Calculated properties

- Co4V3TiSi4 [#6]: DFT (PBEsol) volume 11.9 A^3/atom
- AlIn2P3 [#12], +0.75% biaxial strain in the (001) plane: WC volume 19.5 A^3/atom
- MoSn4S8Se2 [P3m1]: rev-vdW-DF2 calculated bandgap energy 0.00 eV
- CaAsS3 [#148], on the lattice of CaPS3: r2SCAN+D3(BJ) directionally averaged hole effective mass (harmonic mean) 1.558 m0
- Ce2S2Te [#139]: DFT (PBEsol) enthalpy of formation -1.57 eV per atom
- GaAlAu2O4 [#166]: HSE12s calculated E_g (direct) 2.732 eV, directionally averaged hole effective mass (harmonic mean) 0.369 m0, G_H 73.35 GPa, modulus of elasticity (Hill average) 195.4 GPa, elastic tensor component C11 304.5 GPa, elastic tensor component C12 108.4 GPa
- InNi2 [#164]: rSCAN average DOS within approximately ±0.2 eV of the Fermi level 0.641 states/eV per atom
- Mg2Fe2Ge2N [C2/m], +0.5% biaxial strain in the (010) plane: DFT (PBEsol) volume 14.1 A^3/atom
- Ti8Ru3Cu5 [P4mm]: r2SCAN+rVV10 average DOS within approximately ±0.4 eV of the Fermi level 0.966 states/eV per atom
- TiN [P63/mmc], at 1.5 GPa: hybrid DFT (HSE06) calculated bandgap energy 0.00 eV; vs measured: TiN (phase not stated) at ambient pressure: band gap 0 eV (metallic, no gap)
- Mn2PbF6 [#162]: SevenNet-l3i5 (machine-learned potential) lowest zone-centre optic mode frequency (negative when imaginary) 75.16 cm⁻¹
- NbLiTe2 [#194]: mTASK directionally averaged hole effective mass (harmonic mean) 0.762 m0
- NaMnSi2O6 [C2/c], spins alternating (001) planes: DFT (PBEsol) calculated E_g (direct) 0.900 eV
- In2Cu3 [#64]: DFT (r2SCAN) enthalpy of formation 0.02 eV per atom
- SiHBr3 [#173]: HSE06+D3(BJ) calculated E_g (direct) 6.022 eV, directionally averaged hole effective mass (harmonic mean) 2.379 m0
- CdEu [#62]: DFT (r2SCAN) volume 31.9 A^3/atom
- Hg5Mg5SrBa [#47]: PET-OMat-S (machine-learned potential) (remark: without LO-TO splitting) highest optical phonon frequency at Γ 266 cm⁻¹
- Fe3GaBa2O8 [#143]: HISS (remark: not the ground state) largest local spin magnetic moment μ_spin 4.023 μB
- MnTiTe4 [#12]: optB88-vdW calculated bandgap energy 0.00 eV
- La4PTe2S [#10]: MACE-MPA-0 (machine-learned potential) bulk modulus 58 GPa
- U2RbKO6 [#225], +1% uniaxial strain along [111]: hybrid DFT (HSE06) calculated bandgap energy 3.40 eV
- Zn4SrSb4 [#87]: hybrid DFT (HSE06) average DOS within approximately ±0.2 eV of the Fermi level 0.380 states/eV per atom
- Nb2TiHfSi8 [#3]: DFT (r2SCAN) ρ 5.968 g/cm³, mean nearest-neighbour (NN) spacing 2.560 angstrom, lattice constant a 4.864 angstrom, b-axis lattice constant 8.409 angstrom, c lattice constant 4.964 angstrom, conventional-cell β 119.2 degrees
- C14H4Se12 [#4]: r2SCAN+D3(BJ) (remark: doubtful: two programs disagree under rVV10) average electron effective mass 3.43 m0